Calculated properties

O_i point defect near the interface of a-HfO2 on a-In2O3 (0.0 Å into amorphous HfO2 from interface 1, bonded to 1 Hf + 2 O at charge +2 and to 2 Hf + 1 In at charge -2) was studied in TASK (remark: one site in one model; one charge is only metastable; not converged with the cell's size; the same calculation in HSE06 missed its lab check), where its (+2/+1) charge transition level above the a-In2O3 VBM equals -0.23 eV.